Calculated properties

compound & case & theory & remark & result \\
\hline
acid hydrolysis of the Si-O bond in Si(OH)3-OH by aqueous H3O⁺ & 3 further explicit waters, etchant at 1 mol/L, associative path & LC-ωPBE-D3(BJ)/SMD//B3LYP-D4 & this method missed its lab check; probably too high, as the hydronium must stay beside the bond & activation free energy at 25 °C (largest rise from the reactants or any earlier minimum) 69.1 kJ/mol; log10 of the reaction rate per bond in 1/s from the Eyring equation at 25 °C with 1 M etchant 0.7 \\
amorphous In-Ga oxide (In:Ga = 3:1) & O atom (bonded to 2 In and 1 Ga at 1.92 to 2.14 Å), defect-free, quenched sample 4 & LAK on r2SCAN geometries & such values missed their lab check; a learned potential made the glass & ¹⁷O quadrupolar coupling constant C_Q 5.30 MHz \\
non-crystalline In–Ga–Zn oxide with [In]:[Ga]:[Zn] = 4:2:3 & O atom (bonded to 2 In and 1 Zn at 1.92 to 2.16 Å), defect-free, quenched sample 6 & LAK on r2SCAN geometries & such values missed their lab check; a learned potential made the glass & ¹⁷O quadrupolar coupling constant C_Q 4.66 MHz \\
monoclinic Ga2O3 & F_O–Vac_Ga pair, charge -1, spin 1/2, on the Ga site with 4 O at a mean 1.84 Å and the O site with 3 Ga at a mean 1.91 Å, about Cs symmetry, nucleus: F with 2 Ga at 1.95 to 1.96 Å, part of the defect, 6.31 Å from the atom with the most spin & HSE06 hybrid DFT & in a test radical the isotropic part was over 25% off the all-electron value & smallest-magnitude principal value of the ¹⁹F hyperfine tensor -0.12 MHz; ¹⁹F principal hyperfine coupling constant (intermediate in magnitude) 0.40 MHz; largest-magnitude principal value of the ¹⁹F hyperfine tensor 0.65 MHz; core contribution to the ¹⁹F Fermi-contact hyperfine coupling -0.02 MHz \\
TiN(111) with a full monolayer of O at the next-layer N lattice sites and 1/3 ML H bonded to O & bis(dimethylamino)dimethylsilane adsorbed, 0.93 nm² cell & rev-vdW-DF2//r2SCAN+rVV10 & not checked against measurements & adsorption energy of the intact molecule, negative when bound -1.08 eV \\
F⁻-induced Si–N bond scission in Si(NH2)F2-NHSiH3 (a cluster representing silicon nitride) in water & 3 further explicit waters, etchant at 1 mol/L, associative path & PBE0-D3(BJ)/SMD//B3LYP-D4 & this method missed its lab check & Gibbs energy of the seventh transition state relative to the separated reactants (Si-N breaks, 25 °C) 24.2 kJ/mol; relative Gibbs energy of the post-reaction complex (25 °C, separated reactants as zero) -40.4 kJ/mol \\
clean Ru(0001) surface & reaction Hf(NEtMe)4 → C12H31HfN4* + H* (by C-H scission; Hf(NEtMe)4 = tetrakis(ethylmethylamido)hafnium) at a full inhibitor layer of 3-hexyne (bound by hexyne → C6H9* + ½ H2; 3.2 per nm²), less one molecule per cell,, 1.57 nm² cell & rev-vdW-DF2//r2SCAN+rVV10 & not checked against measurements; a product has no bond to the surface, and might desorb & E(adsorbed products) − E(separated reactants) -0.03 eV \\
polar orthorhombic (Pca21) HfO2 with Si on 6.25% of the cation sites & (111) film at +2% biaxial strain, one quasi-random Hf30Si2O64 cell & HSE06 on r2SCAN+rVV10 geometries & not checked against measurements; the polar phase is strongly distorted & calculated Eg (counting any defect levels) 6.03 eV \\
transition state for NH3 + cyclo[OSiH2OSiH2OSiH2] → NH2SiH2OSiH2OSiH2OH in the gas phase & singlet path; second reactant: a molecular model of a siloxane ring of three Si; surface modeled: silica & ωB97X-D3(BJ) & - & incipient Si–N bond distance 1.86 Å; MBO of the forming Si–N bond 0.82 \\
Al atom dissolved interstitially in amorphous ZrO2 & charge +3, Fermi level at mid-gap, mean over cells' lowest sites & DD-PBE0 on r2SCAN geometries & not checked against measurements; a learned potential made the glass & solution energy with a gas-phase Al atom as reference -8.21 eV \\
a-InZnO (In:Zn = 1:2) & In atom (bonded to 4 O and 1 H; to 5 O without the defect; 1.93 Å from the defect) at an O vacancy holding two H (charge 0; as two H on metals; the missing O was bonded to 2 In and 2 Zn; nearest metals Zn at 1.9 Å, In at 2.1 Å, In at 2.2 Å, Zn at 3.0 Å and Zn at 3.3 Å) & r2SCAN meta-GGA & such values missed their lab check, which had only other elements; a learned potential made the glass & ¹¹⁵In quadrupole coupling C_Q (eQV_zz/h) 280 MHz; electric field gradient asymmetry parameter 0.53 \\
clean (010)-oriented α-MoO3 slab & ligand transfer O* + BF3 → O-BF2* + F*, which hands F to a top Mo atom (originally bonded to 6 O), 1.29 nm² cell & r2SCAN+rVV10 & the slab may be too thin & ZPE correction to the adsorption energy before reaction 0.02 eV \\